DFT results

formula  symmetry  case  method  calculated band-gap energy [eV]
ordered Ta0.5Nb0.5W0.5Mo0.5  F-43m  -  r²SCAN  0.00
Mg3Zn4S5Se2  R3m  under +3.6% shear between [0001] and [11-20]  optB86b-vdW  1.78
In4Al3P6Sb  Cm  -  DD-RSH-CAM  1.79
Ga2AlNP2  I-4m2  biaxial ε_∥ = -2.4%, (001) plane  HSE06  1.29
Nb2Ru  I4/mmm  -  HSE06  0.00
TiNb2Mn3  P4/mmm  +0.5% [100] uniaxial strain  PBEsol+DMFT  0.00
Mo2CuRh  P4/mmm  -  HSE06  0.00
Ag5Sn  R32  biaxial ε_∥ = +3.6%, (10-10) plane  HSE12s  0.00